{"formula": "H2(ads) → 2 H(ads) on Al/Rh-terminated RhAl(110), I precoverage 4.9 nm⁻²", "case": "A = 1.01 nm²", "xc": "rev-vdW-DF2", "d(H–H) at the saddle point for the bond being cleaved [Å]": 1.23, "absolute value of the transition-state imaginary frequency, frozen slab [cm⁻¹]": 759, "q_Bader(ads) at the TS [e]": -0.09, "ΔZPE‡ (forward) [eV]": -0.07}
{"formula": "H2* + Br* → HBr* + H* on Mo5Si3 (110), Si-terminated surface", "xc": "rev-vdW-DF2", "remark": "DFT didn't follow the whole path", "d(H–H) at the saddle point for the bond being cleaved [Å]": 1.15, "transition-state H–Br distance for the bond being formed [Å]": 1.57, "absolute value of the transition-state imaginary frequency, frozen slab [cm⁻¹]": 76, "q_Bader(ads) at the TS [e]": -0.43, "ΔZPE‡ (forward) [eV]": 0.00}